Simulation summary

BeGa2Te4 (I-4); DD-PBE0; calculated E_gap: 1.43 eV
TiCrMn (I4mm); r²SCAN; density of states within about 0.4 eV of the Fermi energy: 0.594 states/eV per atom
CrSCl, free-standing 2D crystal, double layer, interlayer rotation 180°, Cl–Cl eclipsed across the interface; LDA; net magnetic moment μ: 1.00 Bohr magnetons per atom
BaAuP (I4̄m2); SevenNet-l3i5 (machine-learned potential); enthalpy of formation: -0.88 eV per atom
ZrTaCo (Fmmm); PBEsol+DMFT; maximum long-time d-shell magnetic moment in the paramagnetic phase: 0.124 μ_B; instantaneous d-shell moment (maximum over sites): 1.440 μ_B; m*/m_band: 1.106
chalcopyrite-type ZnSnSb₂; PBEsol; V/N: 31.0 Å³/atom
CdZn5Se3S3 (R3), 1 + 1 superlattice; LDA (VWN); orientationally averaged effective hole mass (harmonic average): 0.272 m0
InSb2Te4, sheet, two layers, turned 180°, Te over Te; r2SCAN+D3(BJ) (remark: doubtful); density of states within about 0.2 eV of the Fermi energy: 0.480 states/eV per atom
cubic ZnSe; LDA; orientationally averaged effective hole mass (harmonic average): 0.186 m0 [observed: hole mass = 0.6 m_e (zincblende, 300 K)]
Mo₂Ag₂CuAl₃ (P4mm); EAM (force field); arithmetic mean of the Voigt and Reuss shear moduli: 31.28 GPa; isotropic Young's modulus in the Voigt–Reuss–Hill (VRH) scheme: 84.63 GPa; C11: 121.8 GPa; C12: 87.66 GPa; C13: 82.31 GPa; C33: 114.9 GPa
ScTaIr₂Sb₂ (Pmn2₁); r2SCAN+rVV10; calculated E_gap: 0.88 eV
BaSrCaSnO (Pmm2), 2/2 superlattice; r²SCAN; enthalpy of formation: -1.65 eV per atom